Task: estimate the ωB97M-V/SMD//B3LYP-D4 result for the intermediate in the aqueous cleavage of the Si-C bond of Si(OH)2F-CH2SiH3 (a cluster model of SiC or SiCO) by HF2⁻ (3 further explicit waters, etchant at 1 mol/L, associative path; at this point: adduct).
Answer: Si-C Wiberg bond order (bond to the leaving group) 0.74, IAO partial charge of the central Si 1.88 e and IAO charge on the leaving C -1.13 e

Q: What does r2SCAN meta-GGA give for the C$_{\mathrm{O}}$–H$_{\mathrm{i}}$ center in ferroelectric orthorhombic HfO$_2$ (in its lowest form at each charge) (remark: not checked against measurements)?
A: The relaxation volume for q = -1, E$_F$ at the VBM is 7.3 Å3, the defect relaxation volume in charge state -1 at E$_F$ = E$_{CBM}$ is 5.5 Å3, the dE_f/dε_∥ ((001) biaxial strain, tension positive, charge state -1, E$_F$ = E$_{VBM}$) is -107 meV/% and the formation energy change per unit tensile strain under [100] uniaxial stress, q = -1, E$_F$ at the valence band maximum is -25 meV/%.

Q: What does ωB97M-V//PBE0-D3(BJ) give for the gas-phase reaction AsI3 + H2O → AsI2(OH) + HI (remark: not checked against measurements)?
A: The ΔH(298 K) of reaction is 42.6 kJ/mol, the Gibbs energy change on reaction at 298 K and 1 bar is 40 kJ/mol, the Gibbs energy change on reaction at 500 K and 1 bar is 37 kJ/mol and the Gibbs energy change on reaction at 700 K and 1 bar is 33 kJ/mol.

Q: What does rev-vdW-DF2 give for the reaction Ni(dmap)2* → Ni(CH3N(CH2)CH2CH(CH3)O)(dmap)* + H* on Ni-terminated δ-Ni2Si(100) (axes b < a < c) (dmap: 1-dimethylamino-2-propoxide) (remark: this method missed its lab check)?
A: The transition-state energy relative to the adsorbed reactant is 1.11 eV and the E$_a$,app (from the gas-phase reactant) is -1.53 eV.